Sr3AgIn in Cmcm, No. 63 by r2SCAN meta-GGA → interband ε_2 at 0.5 eV 67, interband ε_2 at 0.75 eV 35, interband ε_2 at 1 eV 23, interband ε_2 at 1.25 eV 18, interband ε_2 at 1.5 eV 14, interband ε_2 at 2 eV 6.6
KCaBiF6 in P-6 by r2SCAN shifted to the HSE06 gap+SOC → n_o(589 nm) 1.69, real part of the refractive index for E ∥ c at 589 nm 1.71
Hf2FeSi in Cmcm, No. 63 by r2SCAN meta-GGA → elastic constant C11 182 GPa, elastic constant C12 74.9 GPa, elastic constant C13 154 GPa, elastic constant C22 290 GPa, elastic constant C23 83.0 GPa, elastic constant C33 249 GPa
RhPt in R-3m, No. 166 by r2SCAN meta-GGA → density of states at the Fermi level with spin-orbit coupling 1.51 per eV per atom, binding energy per atom relative to free atoms (SOC included) 5.21 eV atom⁻¹
AgNi(SO4)2 in P-1, No. 2 by r2SCAN+U → Pugh's ratio B/G 1.19, P-wave velocity V_P 4.02 km/s, transverse sound velocity 2.53 km/s, v_m 2.79 km/s, Debye characteristic temperature 358 K, κ_L,min 0.94 W/(m·K)
TiAl5 in P6322, No. 182 by r2SCAN meta-GGA → magnetization 0.17 T, spin polarisation at the Fermi level -44 %
La3Pd4Cu2 in C2/m, No. 12 by r2SCAN meta-GGA → perceptual lightness L* 75, a* coordinate in CIELAB color space -5, yellowness (b*) -1, CIE 1976 a,b chroma 5
CaPtSi in P213, No. 198 by r2SCAN meta-GGA → PDOS(E_F) of calcium 3d orbitals per eV per atom of Ca 0.14, PDOS(E_F) of platinum 5d orbitals per eV per atom of Pt 0.084, PDOS(E_F) of silicon 3p orbitals per eV per atom of Si 0.22